{"formula": "Ca(111)/YF₃(010)", "xc": "r²SCAN+rVV10 with HSE06 band edges", "electron barrier [eV]": 2.29}
{"formula": "interface of Si with Ge on a (001) Si substrate", "xc": "HSE06 + spin-orbit coupling", "electron barrier from the first layer into the second [eV]": 0.392, "hole barrier from the first layer into the second [eV]": -1.060, "calculated first layer's gap [eV]": 1.123, "calculated second layer's gap [eV]": 0.455, "measured": "the interface of Si with Ge: conduction band offset = 0.23 eV (in size, 298 K, n-Ge on p-Si heterojunction, capacitance-voltage), valence band offset = 0.4 eV (Ge's edge is the higher, (111) face, approximate; Ge vacuum-deposited on cleaved Si(111) 2x1, photoemission yield spectroscopy)"}
{"formula": "InAs(110) [F4̄3m] covered by CdSe(110) [F4̄3m], lattice match 2", "xc": "r²SCAN+rVV10 with HSE06 band edges", "remark": "this method missed its lab check", "valence offset (film less substrate) [eV]": -0.90, "conduction offset (film less substrate) [eV]": 0.20}
{"formula": "TaSi₂(101̄1) [P6₄22]/Si₂N₂O(110) [Cmc2₁] interface", "xc": "r²SCAN+rVV10", "shortest distance across [Å]": 1.75, "interface dipole [eV]": -0.34}